Computed values

rev-vdW-DF2//r2SCAN+rVV10 gives the reaction HF(g) → HF(surface, split or whole) on fluorinated α-Al2O3 (0001) surface with 15.3 bridging F/nm², after uptake of 4.4 HF/nm² (A = 1.37 nm² per surface cell) (remark: not checked against measurements; a rebuilt layer, which a real surface needn't reach) a mean reaction energy (from zero up to this coverage) of -0.72 eV and a mean reaction energy (from 2.9 per nm² up to this coverage) of -0.84 eV. RPBE//r2SCAN+rVV10 predicts that the reaction 1/2 H2(g) → H(surface) on silver (111) surface, bare before adsorption, with 27.8 × 10¹⁴ H atoms/cm² adsorbed (A = 0.86 nm² per surface cell) (remark: r2SCAN+rVV10 missed its lab check; a rebuilt layer, which a real surface needn't reach) has a mean reaction energy (from zero up to this coverage) of 0.55 eV and a mean reaction energy (from 20.9 per nm² up to this coverage) of 0.79 eV. RPA@PBEsol//r2SCAN+rVV10 predicts that the reaction O(surface) + H2S(g) → S(surface) + H2O(g) on initially bare rutile SnO2(110), after replacing 7.0 O per nm² by S (A = 1.29 nm² per surface cell) (remark: not checked against measurements; sensitive to the slab's thickness) has a mean reaction energy (from zero up to this coverage) of -0.42 eV. RPBE//r2SCAN+rVV10 gives the reaction O(g) → O(surface) on bare GaAs(110) following oxygen adsorption, 4.4 × 10¹⁴ cm⁻² O added (A = 1.35 nm² per surface cell) (remark: r2SCAN+rVV10 missed its lab check on metals; a rebuilt layer, which a real surface needn't reach) a mean reaction energy (from zero up to this coverage) of -5.05 eV. RPBE//r2SCAN+rVV10 gives the reaction 1/2 S2(g) → S(surface) on S-adsorbed Si(100) (θ = 1.7 S/nm², clean starting surface: p(2×2), buckled dimers) (A = 1.18 nm² per surface cell) (remark: r2SCAN+rVV10 missed its lab check on metals) a mean reaction energy (from zero up to this coverage) of -2.04 eV and a mean reaction energy (from 0.8 per nm² up to this coverage) of -2.03 eV. r2SCAN+rVV10 predicts that the reaction F(g) → F(surface) on initially bare Ru(10-10), after adsorbing 6.5 F per nm² (0.92 nm² cell) (remark: this method missed its lab check; its electronic state is in doubt; r2SCAN+rVV10's magnetism here may be an artefact) has a mean reaction energy (from zero up to this coverage) of -4.33 eV. rev-vdW-DF2//r2SCAN+rVV10 gives the reaction HF(g) → HF(surface, split or whole) on rearranged, otherwise clean β-Si3N4(0001) slab with HF adsorbed at an areal density of 2.7 nm⁻² (A = 1.50 nm² per surface cell) (remark: not checked against measurements; a rebuilt layer, which a real surface needn't reach; its edge-sharing tetrahedra may be unusually reactive) a mean reaction energy (from zero up to this coverage) of -3.80 eV and a mean reaction energy (from 1.3 per nm² up to this coverage) of -3.60 eV. r2SCAN+rVV10 predicts that the reaction 1/2 O2(g) → O(surface) on diamond(111), with one H on each top C atom, after adsorbing 9.1 O per nm² (A = 0.88 nm² per surface cell) (remark: this method missed its lab check on metals) has a mean reaction energy (from zero up to this coverage) of -1.85 eV and a mean reaction energy (from 2.3 per nm² up to this coverage) of -1.89 eV. RPBE//r2SCAN+rVV10 gives the reaction 1/2 H2(g) → H(surface) on rhodium (100) surface, bare before adsorption, with 0.9 × 10¹⁴ H atoms/cm² adsorbed (A = 1.15 nm² per surface cell) (remark: r2SCAN+rVV10 missed its lab check) a mean reaction energy (from zero up to this coverage) of -0.34 eV. HSE06//r2SCAN+rVV10 gives the reaction 1/2 S2(g) → S(surface) on S-adsorbed Ge(100) (θ = 6.3 S/nm², clean starting surface: p(2×2), buckled dimers) (A = 1.28 nm² per surface cell) (remark: r2SCAN+rVV10 missed its lab check on metals; a rebuilt layer, which a real surface needn't reach) a mean reaction energy (from zero up to this coverage) of -1.68 eV and a mean reaction energy (from 3.1 per nm² up to this coverage) of -1.76 eV. rev-vdW-DF2//r2SCAN+rVV10 gives the reaction O(surface) + F2(g) → 2 F(surface) + 1/2 O2(g) on fluorinated monoclinic HfO2(001) with a bridging F coverage of 7.6 per nm², in which 2.8 O per nm² have been replaced by 2 F each (A = 1.05 nm² per surface cell) (remark: not checked against measurements; a rebuilt layer, which a real surface needn't reach; the starting surface has a lower form) a mean reaction energy (from zero up to this coverage) of -4.63 eV. rev-vdW-DF2//r2SCAN+rVV10 gives the reaction 1/2 S2(g) → S(surface) on initially bare Ir(100), after adsorbing 6.8 S per nm² (1.18 nm² cell) (remark: r2SCAN+rVV10 missed its lab check) a mean reaction energy (from zero up to this coverage) of -3.32 eV and a mean reaction energy (from 3.4 per nm² up to this coverage) of -3.09 eV. RPBE//r2SCAN+rVV10 gives the reaction F(g) → F(surface) on initially bare W(100), after adsorbing 20.0 F per nm² (0.80 nm² cell) (remark: r2SCAN+rVV10 missed its lab check; a rebuilt layer, which a real surface needn't reach; r2SCAN+rVV10's magnetism here may be an artefact) a mean reaction energy (from zero up to this coverage) of -4.48 eV. HSE06//r2SCAN+rVV10 gives the reaction I(g) → I(surface) on initially bare 4H-SiC(11-20), after adsorbing 3.7 I per nm² (1.07 nm² cell) (remark: r2SCAN+rVV10 missed its lab check on metals) a mean reaction energy (from zero up to this coverage) of -2.30 eV. rev-vdW-DF2//r2SCAN+rVV10 gives the reaction 1/2 H2(g) → H(surface) on initially bare Nb(110), after adsorbing 13.0 H per nm² (0.92 nm² cell) (remark: r2SCAN+rVV10 missed its lab check) a mean reaction energy (from zero up to this coverage) of -0.91 eV and a mean reaction energy (from 9.8 per nm² up to this coverage) of -0.86 eV. rev-vdW-DF2//r2SCAN+rVV10 predicts that the reaction N(surface) + 3/2 F2(g) → 3 F(surface) + 1/2 N2(g) on F-modified AlN(0001) surface (3 F per 4 top Al) after exchanging 6.0 N per nm² for 3 F each (A = 1.00 nm² per surface cell) (remark: not checked against measurements; a rebuilt layer, which a real surface needn't reach; the polar slab has an unscreened field) has a mean reaction energy (from zero up to this coverage) of -11.17 eV.